Relaxed structures from a DFT study of these cases:
- a Si dangling bond (backed by three N) with added NH2 near the interface of Si3N4 on the polar faces of GaN
- a Si dangling bond (backed by three N) near the interface of Si3N4 on the polar faces of GaN

They can include metastable forms and reference structures, such as a clean host or a free molecule. Learned potentials proposed many of the starting structures, and made any amorphous part.

A periodic cell (Ga75H22N147Si50, charge +1, net moment 1 μB), relaxed in r2SCAN:
294
Lattice="11.4786 0 0 -0.4415 11.4701 0 -0.2932 -0.2245 23.9293" pbc="T T T"
H 7.245 10.278 0.022
N 10.155 1.234 0.441
N 0.027 6.628 0.543
N 9.179 4.402 0.684
N 1.68 0.433 0.835
N 6.988 1.956 0.791
N 3.832 2.707 0.832
N 0.755 3.565 0.832
N 6.133 4.946 0.788
N 2.166 8.864 0.83
N 10.531 9.633 0.779
N 4.298 11.091 0.776
N 8.287 7.352 0.93
N 3.054 5.779 1.027
N 5.261 8.117 0.984
N 7.418 10.403 1.009
Ga 8.731 2.491 1.254
Ga 10.112 7.844 1.349
Ga 9.227 10.975 1.316
Ga 6.527 0.265 1.446
Ga 0.387 1.666 1.36
Ga 5.692 3.147 1.427
Ga 10.937 4.869 1.423
Ga 4.854 6.289 1.432
Ga 1.709 7.091 1.4
Ga 0.826 10.191 1.388
Ga 3.369 0.885 1.455
Ga 2.549 3.989 1.492
Ga 7.851 5.552 1.47
Ga 3.908 9.362 1.521
Ga 7.01 8.63 1.592
N 0.352 1.74 3.334
N 8.79 2.502 3.268
N 10.961 4.829 3.338
N 10.101 7.843 3.308
N 9.215 10.937 3.295
N 6.527 0.192 3.399
N 3.466 0.947 3.402
N 5.647 3.25 3.377
N 2.564 4.006 3.407
N 7.867 5.548 3.385
N 4.796 6.305 3.384
N 1.693 7.082 3.35
N 3.896 9.369 3.432
N 0.807 10.119 3.358
N 7.003 8.611 3.488
Ga 1.675 0.448 3.995
Ga 10.085 1.234 3.997
Ga 7.011 1.987 3.97
Ga 3.901 2.723 4.042
Ga 0.785 3.504 4.01
Ga 9.201 4.261 3.99
Ga 6.1 5.016 4.031
Ga 3.018 5.802 4.019
Ga -0.069 6.596 4.025
Ga 8.349 7.331 4.033
Ga 2.115 8.872 4.038
Ga 10.522 9.646 3.982
Ga 7.454 10.431 4.021
Ga 5.223 8.09 4.066
Ga 4.341 11.163 4.07
N 7.003 1.985 5.934
N 9.21 4.272 5.935
N 10.523 9.645 5.936
N 1.682 0.455 5.961
N 10.089 1.222 5.955
N 3.894 2.742 5.981
N 0.805 3.509 5.954
N 6.108 5.031 5.963
N 3.015 5.802 5.958
N -0.069 6.581 5.961
N 8.341 7.34 5.965
N 5.22 8.09 5.992
N 2.122 8.871 5.975
N 7.449 10.415 5.965
N 4.338 11.16 6.006
Ga 6.555 0.208 6.612
Ga 3.439 0.962 6.632
Ga 0.374 1.728 6.632
Ga 8.759 2.489 6.594
Ga 5.669 3.24 6.601
Ga 2.57 4.018 6.616
Ga 10.974 4.786 6.599
Ga 7.881 5.55 6.573
Ga 4.782 6.298 6.614
Ga 1.704 7.085 6.609
Ga 10.099 7.878 6.611
Ga 7.001 8.623 6.584
Ga 3.889 9.37 6.62
Ga 0.8 10.15 6.631
Ga 9.212 10.91 6.619
N 8.756 2.495 8.541
N 5.663 3.235 8.546
N 10.989 4.789 8.544
N 7.876 5.563 8.504
N 1.713 7.087 8.541
N 6.993 8.626 8.522
N 6.543 0.194 8.566
N 3.44 0.966 8.58
N 0.385 1.727 8.598
N 2.572 4.017 8.564
N 4.784 6.287 8.551
N 10.107 7.903 8.553
N 3.888 9.355 8.553
N 0.813 10.148 8.595
N 9.212 10.908 8.573
Ga 9.201 4.299 9.135
Ga -0.059 6.599 9.147
Ga 8.331 7.353 9.126
Ga 5.231 8.082 9.147
Ga 10.082 1.226 9.203
Ga 6.99 1.978 9.195
Ga 3.894 2.748 9.225
Ga 6.126 5.015 9.165
Ga 3.009 5.799 9.207
Ga 2.13 8.859 9.23
Ga 7.441 10.396 9.194
Ga 4.314 11.14 9.182
Ga 1.703 0.442 9.292
Ga 0.828 3.512 9.25
Ga 10.542 9.679 9.292
N 8.343 7.375 11.038
N 10.061 1.242 11.139
N 9.196 4.339 11.055
N 6.139 4.983 11.111
N 3.003 5.8 11.147
N -0.061 6.633 11.062
N 5.244 8.046 11.079
N 4.273 11.093 11.114
N 6.992 1.96 11.159
N 3.894 2.755 11.174
N 0.824 3.525 11.242
N 2.144 8.831 11.182
N 7.428 10.393 11.158
N 1.715 0.428 11.27
N 10.552 9.742 11.319
Ga 6.474 0.154 11.715
Ga 8.772 2.564 11.703
Ga 10.958 4.866 11.659
Ga 7.869 5.622 11.72
Ga 4.795 6.25 11.706
Ga 10.091 7.897 11.735
Ga 6.998 8.587 11.705
Ga 5.666 3.216 11.778
Ga 1.673 7.049 11.819
Ga 3.93 9.282 11.753
Ga 3.488 0.963 11.869
Ga 0.347 1.71 11.859
Ga 2.6 4.05 11.924
Ga 9.124 11 11.873
Ga 0.926 10.103 12.012
H 3.767 1.121 13.449
H 0.202 1.516 13.395
N 6.099 -0.011 13.545
N 8.946 2.949 13.554
N 10.793 5.197 13.591
N 8.081 5.773 13.635
N 5.01 6.097 13.6
N 9.999 7.818 13.631
N 6.985 8.279 13.594
N 1.403 7.122 13.739
N 4.06 8.678 13.742
N 2.949 4.265 13.796
N 9.025 -0.01 13.932
N 5.578 3.13 13.862
H -0.016 4.532 14.008
N 1.565 9.812 13.955
H 6.55 3.379 14.086
Si 9.149 4.57 14.086
Si 8.403 7.415 14.148
H 4.266 9.615 14.123
Si 5.497 7.604 14.19
Si 4.556 4.641 14.35
Si -0.217 6.834 14.265
H 0.435 2.651 14.454
Si 2.383 8.334 14.475
H 9.321 10.961 14.481
Si 5.593 1.323 14.569
Si 6.958 11.17 14.612
Si 8.832 1.71 14.712
N 0.545 3.389 15.155
Si 0.892 10.593 15.248
N 7.251 1.368 15.276
Si 2.17 3.892 15.259
N 1.517 0.801 15.501
N 10.667 10.637 15.678
N 3.365 2.729 15.848
N 9.202 4.325 15.754
N 4.655 0.452 15.903
N 10.089 1.829 15.917
N 5.698 7.642 15.902
N 8.473 7.852 15.856
N 6.589 10.17 15.922
N -0.385 6.785 16.018
N 4.711 4.821 16.081
Si 10.609 3.453 16.179
N 2.802 8.041 16.163
Si -0.105 0.799 16.278
Si 3.018 1.167 16.275
H 9.041 5.117 16.362
N 1.947 5.247 16.383
Si 7.043 8.586 16.429
Si 9.808 7.58 16.898
Si 4.374 7.925 16.885
N 1.291 10.027 16.893
Si 5.273 10.86 16.911
Si 4.537 3.332 16.978
H 6.421 2.057 17.064
Si 0.502 5.744 17.148
Si 3.442 5.382 17.179
Si -0.361 10.192 17.297
N 4.253 9.57 17.526
N 11.074 4.203 17.621
Si 2.514 9.164 17.593
N 5.697 2.357 17.724
H 6.818 6.041 17.84
N 2.591 1.341 17.926
N 10.313 8.907 17.945
N -0.142 0.31 18.004
N 9.404 6.43 18.095
N 4.055 6.688 18.075
N 7.107 8.77 18.141
N 6.862 0.118 18.168
N 3.487 3.998 18.192
H 2.04 0.602 18.334
H 8.757 2.133 18.632
N 0.617 6.73 18.594
Si 7.934 5.985 18.798
Si 2.669 2.722 18.927
Si 7.384 10.362 18.872
Si 5.926 1.269 19.148
N 9.644 2.199 19.128
Si 10.068 3.878 19.06
N 2.11 8.844 19.331
Si 10.366 0.678 19.415
N 8.363 4.425 19.353
Si 10.575 6.505 19.374
N 8.987 10.665 19.508
Si 10.119 9.29 19.644
Si 6.516 8.132 19.686
Si 4.288 6.257 19.77
N 4.982 -0.072 19.946
Si 1.618 7.263 19.936
N 1.3 3.02 19.968
N 3.807 2.294 20.12
N 5.432 4.872 20.115
N 10.939 4.971 20.092
N 7.498 6.864 20.25
N 4.905 7.92 20.223
N 2.586 5.86 20.287
N 9.911 7.764 20.324
N 6.647 9.753 20.308
N 6.405 2.462 20.383
Si 7.103 4.038 20.428
N 2.144 0.309 20.507
Si 1.138 4.647 20.61
N -0.023 9.878 20.607
Si 1.721 10.054 20.579
Si 4.895 3.356 20.746
Si 3.777 0.732 20.786
Si 4.788 9.735 20.784
Si 1.13 1.586 21.05
N 10.989 0.932 21.137
H -0.382 10.691 21.124
Si 8.701 7.374 21.467
H 0.182 8.232 21.529
N 0.717 7.362 21.571
N 3.142 9.854 21.67
Si 7.261 10.089 21.911
H 5.712 6.888 22.005
N 8.363 0.28 22.147
N 7.336 4.343 22.182
N 0.803 4.832 22.34
N 8.199 8.737 22.326
N 4.501 3.617 22.415
N 9.549 6.023 22.366
H 4.225 6.31 22.352
N 5.532 10.132 22.397
H 7.562 0.817 22.501
N 4.075 0.918 22.468
Si 9.802 1.254 22.491
N 1.668 2.289 22.539
N 10.115 3.038 22.518
Si -0.165 6.236 22.639
N 5.198 6.294 22.641
Si 8.957 4.402 22.838
Si 3.421 2.377 23.036
Si 0.373 3.343 23.035
Si 5.763 4.697 22.964
Si 4.051 10.806 22.95
H 1.931 8.646 23.737
H 10.166 9.394 23.687
H 7.933 7.294 23.849
H 5.028 7.849 23.893

A periodic cell (Ga75H22N147Si50, charge +1, net moment 1 μB), relaxed in r2SCAN:
294
Lattice="11.4786 0 0 -0.4415 11.4701 0 -0.2932 -0.2245 23.9293" pbc="T T T"
H 7.254 10.262 0.019
N 10.163 1.235 0.437
N 0.036 6.638 0.537
N 9.176 4.413 0.683
N 6.988 1.961 0.788
N 3.837 2.717 0.835
N 0.754 3.588 0.833
N 6.126 4.957 0.788
N 2.173 8.866 0.814
N 10.532 9.641 0.76
N 4.298 11.094 0.773
N 3.076 5.789 0.851
N 8.294 7.36 0.927
N 1.676 0.464 1.013
N 5.263 8.103 0.986
N 7.422 10.397 1.006
Ga 8.722 2.513 1.25
Ga 10.122 7.836 1.338
Ga 9.224 10.978 1.315
Ga 6.545 0.267 1.442
Ga 0.321 1.768 1.391
Ga 5.702 3.17 1.425
Ga 10.938 4.9 1.417
Ga 4.768 6.271 1.446
Ga 1.79 7.026 1.361
Ga 0.819 10.107 1.389
Ga 3.466 0.934 1.485
Ga 2.588 4.105 1.461
Ga 7.835 5.565 1.465
Ga 3.921 9.348 1.511
Ga 7.002 8.618 1.593
N 0.357 1.747 3.335
N 8.795 2.511 3.264
N 10.965 4.841 3.334
N 1.692 7.101 3.342
N 10.107 7.856 3.3
N 0.815 10.145 3.334
N 9.219 10.947 3.29
N 6.532 0.2 3.394
N 3.468 0.954 3.407
N 5.652 3.258 3.376
N 2.568 4.011 3.399
N 7.873 5.556 3.383
N 4.811 6.315 3.408
N 3.903 9.377 3.425
N 7.009 8.62 3.489
Ga 1.68 0.462 4.014
Ga 10.079 1.241 3.999
Ga 7.011 1.997 3.969
Ga 3.899 2.753 4.04
Ga 0.804 3.531 4.005
Ga 9.207 4.275 3.986
Ga 6.103 5.031 4.034
Ga 3.022 5.816 3.996
Ga -0.053 6.611 4.016
Ga 8.354 7.338 4.028
Ga 2.125 8.866 4.027
Ga 10.519 9.653 3.974
Ga 7.455 10.434 4.019
Ga 5.229 8.087 4.067
Ga 4.351 11.159 4.071
N 7.006 1.991 5.931
N 0.807 3.515 5.949
N 9.214 4.279 5.931
N 10.53 9.655 5.925
N 1.684 0.463 5.962
N 10.093 1.23 5.951
N 3.897 2.749 5.979
N 6.114 5.036 5.967
N 3.016 5.811 5.95
N -0.068 6.589 5.956
N 8.345 7.349 5.962
N 5.223 8.103 5.995
N 2.122 8.885 5.965
N 7.454 10.423 5.962
N 4.34 11.169 6.002
Ga 6.56 0.215 6.61
Ga 3.445 0.973 6.633
Ga 0.375 1.74 6.633
Ga 8.761 2.499 6.591
Ga 5.673 3.248 6.6
Ga 2.573 4.031 6.609
Ga 10.976 4.796 6.594
Ga 7.883 5.557 6.571
Ga 4.782 6.305 6.605
Ga 1.707 7.092 6.598
Ga 10.103 7.884 6.605
Ga 7.003 8.63 6.581
Ga 3.891 9.377 6.617
Ga 0.804 10.156 6.632
Ga 9.215 10.917 6.615
N 8.757 2.501 8.537
N 5.664 3.241 8.544
N 10.99 4.796 8.539
N 7.879 5.57 8.502
N 4.785 6.293 8.546
N 1.714 7.095 8.533
N 10.108 7.912 8.548
N 6.995 8.632 8.519
N 3.888 9.363 8.55
N 6.545 0.2 8.563
N 3.442 0.972 8.578
N 0.386 1.733 8.596
N 2.574 4.023 8.559
N 0.814 10.155 8.592
N 9.214 10.914 8.568
Ga 9.203 4.306 9.131
Ga -0.057 6.606 9.14
Ga 8.333 7.36 9.122
Ga 5.232 8.088 9.142
Ga 10.083 1.232 9.2
Ga 6.991 1.984 9.193
Ga 3.895 2.756 9.221
Ga 0.829 3.52 9.246
Ga 6.126 5.022 9.159
Ga 3.01 5.806 9.2
Ga 2.131 8.864 9.227
Ga 7.442 10.402 9.19
Ga 4.315 11.146 9.18
Ga 1.704 0.449 9.29
Ga 10.543 9.686 9.29
N 8.343 7.381 11.034
N 10.061 1.246 11.135
N 9.196 4.344 11.051
N 6.139 4.989 11.106
N 3.002 5.805 11.141
N -0.062 6.638 11.056
N 5.243 8.051 11.074
N 4.273 11.098 11.111
N 6.991 1.965 11.156
N 3.894 2.76 11.171
N 0.823 3.53 11.238
N 2.143 8.837 11.178
N 7.428 10.398 11.154
N 1.715 0.433 11.267
N 10.552 9.748 11.316
Ga 6.473 0.159 11.712
Ga 8.771 2.568 11.699
Ga 10.957 4.871 11.654
Ga 7.868 5.627 11.714
Ga 4.793 6.255 11.701
Ga 10.09 7.902 11.73
Ga 6.996 8.591 11.701
Ga 3.93 9.286 11.75
Ga 5.666 3.222 11.775
Ga 1.672 7.053 11.814
Ga 3.488 0.969 11.865
Ga 0.347 1.715 11.855
Ga 2.6 4.055 11.92
Ga 9.123 11.004 11.87
Ga 0.926 10.108 12.009
H 3.77 1.126 13.447
H 0.201 1.517 13.39
N 6.095 -0.01 13.54
N 8.943 2.951 13.549
N 10.79 5.2 13.585
N 8.078 5.776 13.629
N 5.006 6.099 13.596
N 9.996 7.821 13.626
N 6.981 8.282 13.589
N 1.399 7.125 13.734
N 4.057 8.68 13.737
N 2.947 4.267 13.791
N 9.02 -0.007 13.927
N 5.575 3.133 13.859
H -0.019 4.535 14.002
N 1.564 9.815 13.951
H 6.546 3.381 14.085
Si 9.146 4.573 14.08
Si 8.399 7.418 14.142
H 4.263 9.617 14.12
Si 5.493 7.607 14.186
Si 4.552 4.643 14.347
Si -0.22 6.836 14.26
H 0.432 2.652 14.443
Si 2.38 8.336 14.47
H 9.316 10.963 14.477
Si 5.586 1.324 14.563
Si 6.953 11.172 14.608
Si 8.826 1.713 14.707
N 0.541 3.389 15.146
Si 0.889 10.594 15.244
N 7.245 1.37 15.271
Si 2.166 3.892 15.254
N 1.513 0.801 15.499
N 9.198 4.326 15.748
N 10.663 10.638 15.672
N 3.36 2.729 15.843
N 8.468 7.855 15.849
N 4.649 0.451 15.899
N 10.085 1.83 15.91
N 5.693 7.642 15.898
N 6.584 10.171 15.917
N -0.391 6.784 16.011
N 4.705 4.821 16.079
Si 10.606 3.453 16.169
N 2.798 8.041 16.158
Si -0.11 0.8 16.271
Si 3.013 1.167 16.273
H 9.039 5.116 16.358
N 1.942 5.247 16.377
Si 7.038 8.587 16.424
Si 9.802 7.58 16.891
Si 4.37 7.923 16.882
N 1.285 10.026 16.889
Si 5.266 10.859 16.906
Si 4.53 3.332 16.975
H 6.413 2.055 17.06
Si 0.496 5.744 17.141
Si 3.435 5.381 17.177
Si -0.367 10.192 17.29
N 4.247 9.569 17.522
N 11.07 4.199 17.612
Si 2.509 9.163 17.587
N 5.689 2.356 17.72
H 6.805 6.049 17.843
N 2.586 1.339 17.925
N 10.305 8.908 17.937
N -0.147 0.31 17.998
N 9.394 6.43 18.087
N 4.048 6.687 18.072
N 7.102 8.771 18.135
N 6.854 0.117 18.165
N 3.478 3.995 18.188
H 2.029 0.601 18.328
H 8.745 2.132 18.634
N 0.608 6.733 18.584
Si 7.925 5.987 18.795
Si 2.667 2.719 18.929
Si 7.378 10.362 18.866
Si 10.057 3.879 19.048
Si 5.919 1.269 19.145
N 9.636 2.199 19.122
N 8.353 4.424 19.343
N 2.107 8.84 19.326
Si 10.357 0.677 19.405
Si 10.568 6.502 19.364
N 8.981 10.665 19.502
Si 10.113 9.288 19.636
Si 6.51 8.133 19.679
Si 4.276 6.253 19.77
N 4.976 -0.073 19.948
Si 1.609 7.258 19.928
N 1.303 3.013 19.984
N 3.805 2.291 20.121
N 5.426 4.87 20.107
N 10.928 4.967 20.076
N 7.493 6.869 20.25
N 4.899 7.923 20.213
N 2.573 5.853 20.272
N 9.907 7.762 20.314
N 6.643 9.753 20.305
N 6.403 2.459 20.378
Si 7.1 4.036 20.426
N 2.137 0.305 20.509
Si 1.124 4.646 20.604
N -0.028 9.877 20.599
Si 1.717 10.048 20.571
Si 4.895 3.356 20.745
Si 3.771 0.73 20.786
Si 4.786 9.732 20.781
Si 1.12 1.579 21.05
N 10.979 0.928 21.132
H -0.389 10.693 21.108
Si 8.703 7.378 21.465
H 0.168 8.219 21.517
N 0.713 7.357 21.561
N 3.139 9.855 21.67
H 5.753 6.814 21.87
Si 7.263 10.093 21.904
N 8.356 0.287 22.147
N 7.334 4.339 22.176
N 0.782 4.814 22.32
N 8.22 8.755 22.317
N 4.511 3.615 22.411
N 9.548 6.027 22.362
N 5.534 10.135 22.394
H 7.551 0.826 22.488
N 4.056 0.915 22.474
Si 9.79 1.264 22.476
N 10.101 3.036 22.517
H 4.287 6.415 22.492
N 1.642 2.24 22.575
Si -0.159 6.23 22.64
N 5.292 6.327 22.623
Si 8.949 4.409 22.834
Si 4.057 10.806 22.944
Si 3.433 2.391 23.041
Si 0.359 3.346 23.036
Si 5.763 4.713 22.969
H 1.948 8.628 23.722
H 10.144 9.387 23.669
H 7.926 7.292 23.847
H 5.056 7.806 23.896

A periodic cell (Ga75H22N147Si50, charge +2), relaxed in r2SCAN:
294
Lattice="11.4786 0 0 -0.4415 11.4701 0 -0.2932 -0.2245 23.9293" pbc="T T T"
H 7.255 10.254 0.028
N 10.158 1.231 0.442
N 0.032 6.629 0.543
N 9.175 4.405 0.688
N 6.988 1.954 0.802
N 3.834 2.707 0.842
N 0.756 3.569 0.837
N 6.125 4.949 0.793
N 2.167 8.86 0.836
N 10.534 9.633 0.781
N 4.296 11.089 0.78
N 1.679 0.44 0.898
N 3.065 5.78 0.906
N 8.294 7.351 0.938
N 5.261 8.099 0.989
N 7.42 10.393 1.014
Ga 8.732 2.497 1.261
Ga 9.228 10.97 1.323
Ga 0.376 1.696 1.375
Ga 5.69 3.155 1.434
Ga 10.941 4.876 1.426
Ga 1.77 7.041 1.382
Ga 10.122 7.838 1.354
Ga 0.829 10.163 1.394
Ga 6.533 0.257 1.452
Ga 3.392 0.901 1.473
Ga 2.576 4.068 1.475
Ga 7.839 5.556 1.476
Ga 4.782 6.271 1.452
Ga 3.912 9.347 1.522
Ga 7.004 8.615 1.602
N 0.353 1.741 3.341
N 8.792 2.502 3.271
N 10.963 4.831 3.342
N 10.104 7.845 3.313
N 9.218 10.938 3.299
N 6.531 0.191 3.403
N 3.468 0.946 3.413
N 5.651 3.25 3.384
N 2.567 4.004 3.41
N 7.87 5.546 3.391
N 4.807 6.307 3.41
N 1.692 7.087 3.355
N 3.901 9.368 3.435
N 0.811 10.125 3.36
N 7.006 8.611 3.497
Ga 1.676 0.449 4.002
Ga 10.085 1.234 3.999
Ga 7.011 1.987 3.974
Ga 3.897 2.733 4.041
Ga 0.797 3.511 4.006
Ga 9.206 4.264 3.991
Ga 6.101 5.021 4.037
Ga 3.019 5.805 4.006
Ga -0.058 6.6 4.023
Ga 8.353 7.33 4.034
Ga 2.118 8.863 4.034
Ga 10.523 9.645 3.981
Ga 7.456 10.428 4.023
Ga 5.226 8.084 4.072
Ga 4.345 11.157 4.072
N 7.006 1.984 5.939
N 9.213 4.271 5.939
N 10.527 9.646 5.938
N 1.684 0.455 5.967
N 10.092 1.222 5.958
N 3.896 2.741 5.986
N 0.808 3.508 5.958
N 6.112 5.028 5.974
N 3.017 5.802 5.961
N -0.068 6.58 5.966
N 8.344 7.339 5.97
N 5.222 8.092 6.003
N 2.123 8.873 5.978
N 7.452 10.415 5.969
N 4.34 11.161 6.01
Ga 6.559 0.207 6.609
Ga 3.442 0.963 6.63
Ga 0.376 1.729 6.63
Ga 8.762 2.49 6.592
Ga 5.672 3.239 6.6
Ga 2.572 4.021 6.611
Ga 10.976 4.787 6.595
Ga 7.884 5.549 6.572
Ga 4.781 6.297 6.609
Ga 1.707 7.083 6.603
Ga 10.102 7.876 6.607
Ga 7.003 8.622 6.581
Ga 3.891 9.369 6.618
Ga 0.804 10.149 6.629
Ga 9.215 10.91 6.615
N 8.759 2.494 8.544
N 10.991 4.788 8.548
N 7.879 5.562 8.508
N 1.716 7.086 8.544
N 6.995 8.624 8.524
N 6.546 0.192 8.568
N 3.443 0.966 8.585
N 0.388 1.726 8.603
N 5.664 3.233 8.552
N 2.575 4.016 8.569
N 4.785 6.286 8.556
N 10.109 7.903 8.555
N 3.889 9.355 8.557
N 0.816 10.149 8.599
N 9.215 10.908 8.573
Ga 9.204 4.297 9.129
Ga -0.057 6.598 9.14
Ga 8.333 7.353 9.12
Ga 5.234 8.082 9.139
Ga 10.085 1.226 9.198
Ga 6.994 1.975 9.189
Ga 3.896 2.748 9.218
Ga 0.829 3.511 9.244
Ga 6.128 5.015 9.156
Ga 3.011 5.798 9.2
Ga 2.131 8.857 9.222
Ga 7.445 10.394 9.184
Ga 4.316 11.139 9.175
Ga 1.705 0.443 9.289
Ga 10.544 9.678 9.283
N 8.345 7.375 11.038
N 10.066 1.242 11.14
N 9.197 4.337 11.055
N 6.142 4.983 11.112
N -0.061 6.632 11.062
N 5.245 8.044 11.079
N 4.275 11.091 11.114
N 6.994 1.956 11.16
N 3.897 2.754 11.182
N 0.827 3.526 11.248
N 3.006 5.797 11.156
N 2.144 8.829 11.183
N 7.433 10.39 11.153
N 1.721 0.43 11.281
N 10.554 9.74 11.319
Ga 6.48 0.147 11.701
Ga 8.775 2.561 11.697
Ga 10.957 4.866 11.65
Ga 7.873 5.621 11.707
Ga 4.801 6.25 11.695
Ga 10.09 7.896 11.724
Ga 7 8.587 11.697
Ga 3.931 9.279 11.741
Ga 5.675 3.216 11.763
Ga 1.672 7.049 11.808
Ga 3.497 0.958 11.861
Ga 0.348 1.71 11.86
Ga 2.603 4.044 11.905
Ga 9.128 10.998 11.861
Ga 0.923 10.101 11.998
H 0.202 1.532 13.401
N 6.105 -0.033 13.534
H 3.824 1.134 13.455
N 8.936 2.949 13.553
N 10.783 5.198 13.587
N 8.072 5.777 13.632
N 5.009 6.093 13.603
N 9.995 7.811 13.627
N 6.979 8.282 13.592
N 1.407 7.103 13.744
N 4.054 8.67 13.742
N 2.968 4.259 13.818
N 9.028 -0.013 13.929
N 5.583 3.127 13.873
H -0.03 4.528 13.999
N 1.552 9.792 13.957
H 6.561 3.362 14.087
Si 9.14 4.568 14.082
Si 8.396 7.42 14.147
H 4.261 9.61 14.116
Si 5.494 7.613 14.191
Si -0.226 6.826 14.266
H 0.437 2.665 14.448
Si 4.593 4.634 14.362
Si 5.593 1.305 14.538
Si 2.385 8.327 14.476
H 9.326 10.959 14.475
Si 6.963 11.159 14.604
Si 8.829 1.703 14.703
N 0.537 3.402 15.156
Si 0.884 10.584 15.248
N 7.245 1.358 15.262
Si 2.144 3.925 15.285
N 1.518 0.795 15.493
N 10.663 10.638 15.678
N 9.19 4.33 15.753
N 4.649 0.468 15.889
N 10.086 1.832 15.91
N 3.328 2.762 15.876
N 5.695 7.64 15.903
N 8.469 7.856 15.854
N 6.582 10.168 15.919
N -0.391 6.786 16.018
N 4.724 4.823 16.091
Si 10.595 3.456 16.178
N 2.803 8.036 16.167
Si -0.113 0.8 16.274
Si 3.016 1.163 16.259
H 9.03 5.123 16.359
N 1.948 5.265 16.402
Si 7.039 8.586 16.431
Si 9.801 7.583 16.9
Si 4.376 7.929 16.89
N 1.285 10.024 16.891
Si 5.274 10.869 16.905
Si 4.557 3.341 16.986
H 6.426 2.049 17.058
Si 3.449 5.395 17.19
Si 0.487 5.752 17.157
Si -0.367 10.195 17.299
N 4.241 9.581 17.512
N 11.068 4.206 17.617
Si 2.504 9.164 17.599
N 5.697 2.345 17.715
H 6.81 6.043 17.842
N 2.59 1.344 17.913
N 10.305 8.91 17.944
N -0.139 0.316 18.002
N 9.397 6.435 18.098
N 4.062 6.694 18.083
N 7.1 8.774 18.14
N 6.853 0.118 18.164
N 3.493 3.992 18.186
H 1.982 0.626 18.284
H 8.746 2.133 18.641
N 0.605 6.738 18.596
Si 7.926 5.985 18.8
Si 2.667 2.714 18.936
Si 7.379 10.366 18.873
N 9.641 2.201 19.12
Si 10.059 3.879 19.057
Si 5.914 1.263 19.154
N 8.358 4.425 19.349
N 2.107 8.842 19.329
Si 10.364 0.684 19.419
Si 10.567 6.508 19.381
N 8.983 10.672 19.5
Si 10.11 9.297 19.642
Si 6.515 8.14 19.689
Si 4.281 6.268 19.788
N 4.978 -0.076 19.945
Si 1.608 7.262 19.939
N 1.306 3.018 19.972
N 3.824 2.284 20.103
N 5.423 4.869 20.101
N 10.936 4.97 20.08
N 4.902 7.929 20.222
N 2.578 5.857 20.273
N 7.495 6.869 20.251
N 9.897 7.77 20.324
N 6.646 9.758 20.31
N 6.405 2.462 20.373
Si 7.112 4.031 20.437
N 2.14 0.312 20.495
Si 1.13 4.644 20.617
N -0.027 9.879 20.601
Si 1.718 10.056 20.576
Si 3.773 0.725 20.791
Si 4.896 3.352 20.756
Si 4.786 9.738 20.792
N 10.984 0.93 21.136
Si 1.124 1.582 21.057
H -0.39 10.688 21.124
Si 8.696 7.375 21.483
H 0.175 8.229 21.526
N 0.701 7.355 21.555
N 3.136 9.862 21.666
H 5.733 6.855 21.92
Si 7.258 10.098 21.917
N 8.356 0.287 22.147
N 7.332 4.338 22.18
N 0.782 4.821 22.327
N 8.2 8.748 22.324
N 4.507 3.61 22.414
N 9.546 6.022 22.362
N 5.527 10.137 22.395
H 7.557 0.821 22.51
N 4.066 0.918 22.468
Si 9.795 1.257 22.503
N 1.662 2.276 22.549
N 10.107 3.036 22.517
H 4.248 6.39 22.476
N 5.251 6.297 22.606
Si -0.165 6.23 22.657
Si 8.952 4.4 22.846
Si 0.367 3.343 23.046
Si 5.76 4.7 22.98
Si 4.049 10.809 22.96
Si 3.424 2.382 23.052
H 1.938 8.636 23.744
H 10.165 9.392 23.689
H 7.928 7.285 23.859
H 5.043 7.829 23.9
